According to harmonic transition-state theory on RPBE//rev-vdW-DF2, the reaction Mo((CH3)3CN)(N(CH3)2)* → Mo(N(CH3)2)* + (CH3)3CN* on Mo/N-terminated β-Mo2N(001) (remark: a much lower path may exist; an earlier saddle may be higher) has a log10 of the backward rate constant in s⁻¹ (300 °C, per site at unit coverages) of 7.3.

According to harmonic transition-state theory on rev-vdW-DF2, the reaction CoCp(CO)2* → Co(cyclo[CCHCHCHCH])(CO)2* + H* on Si-terminated CoSi2(111) precovered with 1.3 Co(Cp) per nm² (1.49 nm² surface supercell) (remark: this method missed its lab check on clean surfaces' barriers) has a log10 of the backward rate constant in s⁻¹ (300 °C, per site at unit coverages) of 6.5 and a log10 of the reaction probability per collision from the gas (300 °C, if the layer doesn't block it) of -0.7.

According to harmonic transition-state theory on optB88-vdW//rev-vdW-DF2, scission of surface-bound SiH$_{2}$OH into surface-bound SiH$_{2}$ and OH on Ru(0001) (remark: the same calculation in rev-vdW-DF2 missed its lab check on barriers; the barrier may be far too high, as the path may not begin at the reactant's lowest pose) has a log10 of the backward rate constant in s⁻¹ (300 °C, per site at unit coverages) of 8.6.

At the harmonic transition-state theory on r²SCAN+rVV10//rev-vdW-DF2 level, the reaction Pt(MeCp)(CH3)3* → Pt(cyclo[C(CH2)CHCHCHCH])(CH3)3* + H* on Si-terminated PtSi(011) (axes b < a < c) (remark: the same calculation in rev-vdW-DF2 missed its lab check on barriers; a pose with a barely broken bond is lower) shows a log10 of the backward rate constant in s⁻¹ (300 °C, per site at unit coverages) of -2.7.

At the harmonic transition-state theory on RPBE//rev-vdW-DF2 level, the reaction C6H6* → cyclo[CCHCHCHCHCH]* + H* on Al-terminated Al3Ti(110) shows a log10 of the backward rate constant in s⁻¹ (300 °C, per site at unit coverages) of 3.1 and a log10 of the reaction probability per collision from the gas (300 °C) of -18.8.

According to harmonic transition-state theory on rev-vdW-DF2, the surface reaction TiF$_{4}$* + AlI$_{3}$* → AlFI$_{3}$* + TiF$_{3}$* on the Al-terminated γ-TiAl(110) surface (remark: this method missed its lab check on barriers; a reactant or product has no intact minimum) has a log10 of the backward rate constant in s⁻¹ (300 °C, per site at unit coverages) of 3.5.

At the harmonic transition-state theory on rev-vdW-DF2 level, the reaction SiHI3* → SiI3* + H* on Si-terminated tetragonal WSi2(112) (remark: this method missed its lab check on barriers; further bonds break past the saddle) shows a log10 of the backward rate constant in s⁻¹ (300 °C, per site at unit coverages) of -0.4 and a log10 of the reaction probability per collision from the gas (300 °C) of 0.0.

At the harmonic transition-state theory on RPBE//rev-vdW-DF2 level, the dissociation of adsorbed AlH(Me-amd) into adsorbed AlH and adsorbed Me-amd on Ir(111) (Me-amd: N,N'-dimethylacetamidinate) shows a log10 of the backward rate constant in s⁻¹ (300 °C, per site at unit coverages) of 9.8.

According to harmonic transition-state theory on rev-vdW-DF2, the reaction Al(hfac)(CH3)2* → Al(CH3)2* + hfac* on Rh(111) (hfac: hexafluoroacetylacetonate) (remark: this method missed its lab check on barriers; DFT didn't follow the whole path) has a log10 of the backward rate constant in s⁻¹ (300 °C, per site at unit coverages) of 11.3 and a log10 of the reaction probability per collision from the gas (300 °C) of 0.0.

At the harmonic transition-state theory on rev-vdW-DF2 level, the reaction Ti(NH3)CpCl2* → Ti(HCl)(NH2)CpCl* on N/Ti-terminated TiN(100) (remark: this method missed its lab check on barriers; close to its periodic image, so may depend on the cell's size; only an estimate, as no saddle converged) shows a log10 of the backward rate constant in s⁻¹ (300 °C) of 1.7.

At the harmonic transition-state theory on rev-vdW-DF2 level, the reaction SiH3SiH2SiH2* → SiH3SiH2* + SiH2* on Si-terminated MnP-type RhSi(011) (axes b < a < c) (remark: this method missed its lab check on barriers; an adsorbate has partly split; the saddle has no imaginary mode on a rigid slab) shows a log10 of the backward rate constant in s⁻¹ (300 °C, per site at unit coverages) of 2.8.

According to harmonic transition-state theory on RPBE//rev-vdW-DF2, the reaction Al(acac)(CH3)* → Al(acac)* + CH3* on Al-terminated θ-CuAl2(001) precovered with 10.9 O per nm² (1.46 nm² cell, acac: acetylacetonate) (remark: the surface itself rearranges; the layer rearranges into a lower form than its reference; an adsorbed state may be short-lived; the layer has a lower arrangement that the search missed; the barrier may be too high, as the path starts above the reactants' lowest state; counts from the reactant's rearranged layer; the top may be too high, as its layer is in a higher form than the reactant's; may include a further rebuilding of the surface; the path may rise further; only an estimate, as no saddle converged) has a log10 of the backward rate constant in s⁻¹ (300 °C, per site at unit coverages) of -20.0.

According to harmonic transition-state theory on RPBE//rev-vdW-DF2, the dissociation of adsorbed BO into adsorbed B and O on Si-terminated TaSi$_{2}$(10$\bar{1}$2) (remark: the surface itself rearranges) has a log10 of the backward rate constant in s⁻¹ (300 °C, per site at unit coverages) of 2.0.

At the harmonic transition-state theory on r²SCAN+rVV10//rev-vdW-DF2 level, the surface reaction SiH$_{4}$_ads + Br_ads → SiH$_{3}$_ads + HBr_ads on Si-terminated C54-TiSi$_{2}$(111) (remark: the same calculation in rev-vdW-DF2 missed its lab check on barriers) shows a log10 of the backward rate constant in s⁻¹ (300 °C, per site at unit coverages) of 10.7.

According to harmonic transition-state theory on optB88-vdW//rev-vdW-DF2, the reaction HCl* → Cl* + H* on Mo(110) precovered with 10.7 O per nm² (1.12 nm² cell) (remark: the same calculation in rev-vdW-DF2 missed its lab check on clean surfaces' barriers; the layer rearranges into a lower form than its reference; the layer has a lower arrangement that the search missed; the saddle is mainly another motion than the bond's breaking) has a log10 of the backward rate constant in s⁻¹ (300 °C, per site at unit coverages) of -3.0.

At the harmonic transition-state theory on r²SCAN+rVV10//rev-vdW-DF2 level, the reaction Ni(CH2CHCH2)(Cp)* → Ni(CH2CHCH2)* + (Cp)* on Al/Ni-terminated NiAl(110) precovered with 12.8 Al per nm² (0.94 nm² surface supercell) (remark: the same calculation in rev-vdW-DF2 missed its lab check on clean surfaces' barriers; the surface itself rearranges; DFT didn't follow the whole path) shows a log10 of the backward rate constant in s⁻¹ (300 °C, per site at unit coverages) of -12.3.